amorphous Zr₂Al₂O₇ network, reaction Zr-O + H2O → Zr-OH + H-O of one molecule with one Zr-O bond, one site selected for a low-lying product, d(Zr–O) = 1.97 Å, ∠Zr–O–Zr = 104° and 146° involving this bond, attacked Zr with 6 O neighbors, leaving O with 3 Zr
functional: r²SCAN+rVV10
remark: this method missed its lab check on reaction energies; a learned potential made the glass; other bonds change too; the search is unsure in glasses with a metal; the molecule splits at another bond first; the attacked bond doesn't fully break
ΔG of reaction at 25 °C, 1 bar per gas: -0.38 eV
ΔG of reaction at 400 °C, 1 bar per gas: 0.30 eV
ΔG of reaction at 900 °C, 1 bar per gas: 1.18 eV

Ga-doped wurtzite Al₀.₇₅Sc₀.₂₅N with Ga on 8.33% of cation sites, zero stress, single Al₃₂Sc₁₂Ga₄N₄₈ SQS, homogeneous polarization switching via the nonpolar h-BN-like phase
functional: r2SCAN meta-GGA
remark: the same calculation in r2SCAN+rVV10 missed its lab check; real films switch at far lower fields
intrinsic E_c from the steepest slope of the path (forward): 20.3 MV/cm
E_c (intrinsic, max. path slope, backward): 19.5 MV/cm

polar orthorhombic (Pca21) ZrO₂ with Ba on 3.12% of the cation sites and compensating vacancies on 1.56% of the O sites, (111)-oriented film, ε = +1% (biaxial), one Zr₃₁BaO₆₃ special quasirandom structure, monodomain, x1 along the long cell axis, x3 along P referenced to fluorite
functional: DFT (PBEsol)
remark: not checked against measurements
C44: 76 GPa
C55: 71 GPa
C66: 101 GPa

unsupported (011) nanosheet comprising 8 cationic layers of m-ZrO₂ (P21/c), HF uptake: 1 per 38 Å² per face
functional: r²SCAN+rVV10
remark: not checked against measurements; sensitive to the arrangement of H
size of the vacuum-level shift from one face to the other: 0.00 eV
IE shift vs. bare film (from bulk E_v, avg. of both faces): 1.29 eV

α-quartz silica (P3₂21), nearest-neighbor Oᵢ–Oᵢ pair, ground-state structure at each charge state q
functional: HSE06 hybrid DFT
remark: the supercell may bias an open shell's anisotropy; not checked against measurements
ε(-1/-2) − E_VBM at ΔV/V = -1.5% (hydrostatic): 5.214 eV
ε(-1/-2) − E_VBM at ΔV/V = +1.5% (hydrostatic): 5.241 eV
ε(-1/-2) − E_VBM at -2% biaxial (001) strain: 5.191 eV
ε(-1/-2) − E_VBM at +2% biaxial (001) strain: 5.232 eV
(-1/-2) charge transition level above the VBM at -1% strain under uniaxial stress along [100], most favorable defect orientation: 5.213 eV
(-1/-2) charge transition level above the VBM at +1% strain under uniaxial stress along [100], most favorable defect orientation: 5.218 eV

gas-phase dissociative electron attachment e⁻ + MoO2Cl(NMe2) → MoO2Cl⁻ + NMe2
functional: B2GP-PLYP-D3(BJ)//ωB97X-D3(BJ)
remark: not checked against measurements; a ground state's spin is unsure
0 K thermochemical limit for the reaction: 1.61 eV

adlayer of tmeda on Ni/Si-terminated NiSi(111), 1.16 nm² cell, tmeda: tetramethylethylenediamine
functional: rev-vdW-DF2
remark: not checked against measurements
E_ads per adsorbate at 0.9 nm⁻² (average, negative = bound): -1.73 eV
E_ads per adsorbate at 1.7 nm⁻² (average, negative = bound): -1.40 eV
E_ads per adsorbate at 2.6 nm⁻² (average, negative = bound): -1.30 eV

a-Ta₂O₅ (4.7 OH/nm²), tricarbonyl(trimethylenemethane)ruthenium adsorbed on a full inhibitor layer of acetic acid (bound by AcOH + OH* → C2H3O2* + H2O; 3.9 per nm²), surface cell area 1.27 nm²
functional: HSE06-D3(BJ)//r²SCAN+rVV10
remark: not checked against measurements; one patch of a glass that a learned potential made; the slab has a lower form
ΔE_ads for the molecularly adsorbed state (negative = stable): -0.89 eV

Sn substituting for Al at the (101)[010] symmetric tilt grain boundary in θ-CuAl2, 1.08 solute atoms per nm²
functional: r2SCAN meta-GGA
remark: a lower structure of the clean boundary exists
shortest tin-copper distance: 2.56 Å
shortest tin-aluminum distance: 2.97 Å
grain boundary expansion relative to the clean boundary, measured along the boundary normal: 0.06 Å

gaseous SnCl(OEt), name: chloro(ethoxo)tin
functional: ωB97M-V//ωB97X-D3(BJ)
RMS radius of the orbital vacated by vertical ionization: 2.1 Å

CH3CH2CH adsorbed on Co(0001)
functional: rev-vdW-DF2
shortest C–Co bond length between adsorbate and surface: 1.95 Å
shortest H–Co bond length between adsorbate and surface: 1.65 Å
d_max(C-H) within the adsorbate: 1.21 Å
d_max(C-C) within the adsorbate: 1.53 Å

gas-phase dissociation P(OEt)3⁺ → P(OEt)2 + OEt⁺ (rearranged)
functional: ωB97M-V//ωB97X-D3(BJ)
remark: not checked against measurements
energy of dissociation at 0 K: 2.33 eV

one Cu atom on unsupported 1T-PtSe₂ monolayer with one missing Pt atom
functional: HSE06+rVV10 on r²SCAN+rVV10 geometries
remark: not checked against measurements; may not be converged; a trap on the path costs more to leave; from below, a trap on the path costs more to leave; leaving the opening costs more
through-sheet diffusion barrier from below, starting at the landing site: 1.13 eV

ionizing electron–Mo(CO)₅(PH₃) collision producing Mo(CO)₅ + PH₃⁺ + 2e in the gas phase
functional: B2GP-PLYP-D3(BJ)//ωB97X-D3(BJ)
remark: not checked against measurements
0 K thermochemical limit for the reaction: 11.31 eV

CH₃CH(CH₃)CH₃* on Ru(101̄1)
functional: rev-vdW-DF2
remark: this method missed its lab check
E_ad (negative = bound): -0.56 eV
E_f (vs. CH₄(g), H₂(g)): 1.33 eV

clean Si(001)-2×1 with its top two layers of Ge, reaction BH3(g) → BH2* + H* (dissociative adsorption) at the two atoms of one dimer (bare Ge and bare Ge), 2.36 nm² supercell
functional: r²SCAN+rVV10
remark: not checked against measurements
pre-reaction adsorption energy, negative when bound: -1.43 eV
ΔE_rxn from the separated reactants to the product: -1.47 eV